Simulation summary

* noncrystalline SiO2 surface with 4.1 OH per 100 Å², etch step (*O)SiCl3 + HCl(g) → *OH + SiCl4(g) (HCl breaking the last Si-O back bond; once the site has reacted with 2 HCl), attack on the 1.61 Å bond of the Si with pre-reaction bonds to O (1.61 Å) and Cl (2.01, 2.03, 2.04 Å), in a cell of 1.45 nm²: r²SCAN+rVV10 (remark: one patch of a glass that a learned potential made; one site of one small amorphous model; the surface is metastable, as it has a lower form) ZPE correction to the reactant adsorption energy 0.05 eV, ZPE contribution to the overall reaction energy (reactants and products both separated) 0.11 eV
* otherwise clean GaN(10-10) surface, reaction H2(g) + Cl* → H* + HCl(g) (exchange with a surface group; the molecule's H atom bonds to the surface group's Cl atom, and the rest of the molecule stays on the surface) at a surface Ga atom, H bonded to a neighbouring N, A = 1.32 nm² per cell: r²SCAN+rVV10 zero-point energy correction to the adsorption energy before reaction 0.11 eV, ΔE_ZPE of the overall reaction, from separated reactants to separated products 0.07 eV
* Ge(111), with one H on each top Ge atom, etch step (*Ge)GeBr3 + Br2(g) → *GeBr + GeBr4(g) (Br2 breaking the last Ge-Ge back bond; once the site has reacted with 2 HBr), 1.25 nm² cell: r²SCAN+rVV10 zero-point correction to the adsorption energy before reaction 0.01 eV, zero-point contribution to the reaction energy with reactants and products both at infinite separation 0.01 eV
* clean (111) surface of Pd, reaction Ti(NMe2)4 → Ti(NMe2)3* + NMe2* (dissociative adsorption), 1.05 nm² supercell: r²SCAN+rVV10 (remark: r2SCAN+rVV10's magnetism here may be an artefact) zero-point energy correction to the adsorption energy before reaction 0.00 eV, ZPE contribution to the overall reaction energy, from the separated reactants to the product -0.08 eV
* pristine bixbyite Y2O3(111), etch step PF3(g) → F (on 3 Y) + PF2 (on 1 O and 1 Y) (PF3 breaking its P-F bond), cell area 1.94 nm²: r²SCAN+rVV10 (remark: the adsorbed state is a chemically bound adduct; the path starts from an adduct) ZPE correction to the reactant adsorption energy 0.01 eV
* fivefold-coordinated site on GaF3(01-12), ligand transfer F* + NbCl5 → Cl* + NbFCl4, which hands Cl to a top Ga atom (originally bonded to 5 F), 2.01 nm² supercell: r²SCAN+rVV10 zero-point correction to the adsorption energy before reaction 0.03 eV
* (100) surface of HfF4, ligand transfer F* + Al(CH3)3 → CH3* + AlF(CH3)2, which hands CH3 to a top Hf atom (originally bonded to 6 F; already with 1 CH3 in place of as many F), 1.52 nm² supercell: r²SCAN+rVV10 zero-point correction to the adsorption energy before reaction 0.05 eV
* (0001) surface of LaF3, ligand transfer F* + AlCl2(CH3) → Cl* + AlFCl(CH3), which hands Cl to a top La atom (originally bonded to 9 F), 1.33 nm² supercell: r²SCAN+rVV10 zero-point correction to the adsorption energy before reaction 0.05 eV
* hydroxylated m-HfO2(-111) with 2.3 terminal and 2.3 bridging OH groups per nm², reaction O-H* + Mn(EtCp)2 → O-Mn(EtCp)* + EtCpH (first ligand exchange), 1.31 nm² supercell: r²SCAN+rVV10 (remark: a bond of the adsorbed molecule has already changed; the gas's spin state is unsure) zero-point energy correction to the adsorption energy before reaction 0.02 eV
* clean AlN(0001) surface with aluminum adatoms in a (2×2) arrangement, reaction AlCl3(g) → AlCl2* + Cl* (dissociative adsorption; AlCl2 goes to the Al adatom and Cl to the Al rest atom) at an adatom and the nearest rest atom (bare Al and bare Al), 1.00 nm² supercell: r²SCAN+rVV10 zero-point energy correction to the adsorption energy before reaction 0.01 eV
* H-covered Si(001)-2×1, reaction GeCl4(g) + H* → GeCl3* + HCl(g) (exchange with a surface group; the two bonds swap partners) at a surface Ge atom next to Ge, 2.36 nm² cell: r²SCAN+rVV10 zero-point energy correction to the adsorption energy before reaction 0.02 eV, zero-point contribution to the reaction energy, with reactants and products each at infinite separation -0.04 eV
* α-AlF3(01-12) at its sixfold-coordinated site, ligand transfer F* + AlCl(CH3)2 → CH3* + AlFCl(CH3), which hands CH3 to a top Al atom (originally bonded to 6 F; already with 2 CH3 in place of as many F), 1.92 nm² supercell: r²SCAN+rVV10 zero-point correction to the adsorption energy before reaction 0.03 eV
* Si(100)-(2×1) slab fully I-capped at the dimers, one I per dimer atom, etch step (*Si)2(*SiI)SiI + Cl(g) → (*Si)2SiICl + *SiI• (Cl• breaking the Si-Si dimer bond), 1.18 nm² supercell: r²SCAN+rVV10 (remark: includes the strain of a crowded layer; without the halogen atom's spin-orbit coupling) zero-point correction to the adsorption energy before reaction 0.02 eV
* otherwise clean InAs(001)-β2(2×4), reaction PH3(g) + Cl* → PH2* + HCl(g) (exchange with a surface group; the molecule's H atom bonds to the surface group's Cl atom, and the rest of the molecule stays on the surface) at a surface In atom at the trench's edge, a neighbouring As bears H, 2.96 nm² cell: r²SCAN+rVV10 zero-point energy correction to the adsorption energy before reaction 0.07 eV, ΔE_ZPE of the overall reaction, from separated reactants to separated products -0.03 eV
* fivefold-coordinated site on ScF3(100), ligand transfer F* + BCl3 → Cl* + BFCl2, which hands Cl to a top Sc atom (originally bonded to 5 F; already with 2 Cl in place of as many F), 1.62 nm² supercell: r²SCAN+rVV10 zero-point correction to the adsorption energy before reaction 0.04 eV
* bare monoclinic WO3(001), reaction N2H4 → NHNH2* + H* (dissociative adsorption), 1.08 nm² cell: r²SCAN+rVV10 zero-point energy correction to the adsorption energy before reaction 0.12 eV
* (110) surface of ZnF2, ligand transfer F* + NbCl5 → Cl* + NbFCl4, which hands Cl to a top Zn atom (originally bonded to 5 F), 1.65 nm² supercell: r²SCAN+rVV10 zero-point correction to the adsorption energy before reaction 0.03 eV
* fluorinated alpha-Al2O3(0001), 10.2 F/nm², ligand transfer F* + Al(CH3)3 → CH3* + AlF(CH3)2, which hands CH3 to a top Al atom (originally bonded to 2 O and 2 F; already with 1 CH3 in place of as many F), 1.37 nm² supercell: r²SCAN+rVV10 (remark: the starting surface has a lower form) zero-point correction to the adsorption energy before reaction 0.02 eV
* clean GaAs(110), reaction Ga(CH3)3(g) → Ga(CH3)2* + CH3* (dissociative adsorption; Ga(CH3)2 goes to the N atom and CH3 to the Ga atom) at two bonded surface atoms (bare Ga and bare N), 1.35 nm² cell: r²SCAN+rVV10 (remark: the adsorbed state is at another site) zero-point energy correction to the adsorption energy before reaction 0.03 eV
* non-crystalline InGaZnO4 bearing 6.9 surface OH groups per nm², reaction O-InEt2* + H2O → O-InEt(OH)* + C2H6 (co-reactant's ligand exchange; following O-H* + InEt3 → O-InEt2* + C2H6; the grafted In is bonded to two O of the surface), cell area 1.16 nm²: r²SCAN+rVV10 (remark: one patch of a glass that a learned potential made) zero-point energy correction to the adsorption energy before reaction 0.10 eV
* bare β-Si3N4(0001), etch step SF6(g) → F (on 1 Si) + SF5 (on 1 N and 1 Si) (SF6 breaking its S-F bond), 1.50 nm² cell: r²SCAN+rVV10 (remark: the surface is metastable, as it has a lower form) ZPE correction to the reactant adsorption energy 0.01 eV, ZPE(product) − ZPE(separated reactants) 0.02 eV
* (110) surface of NiF2, ligand transfer F* + AlCl(CH3)2 → Cl* + AlF(CH3)2, which hands Cl to a top Ni atom (originally bonded to 5 F), 1.20 nm² supercell: r²SCAN+rVV10 zero-point correction to the adsorption energy before reaction 0.06 eV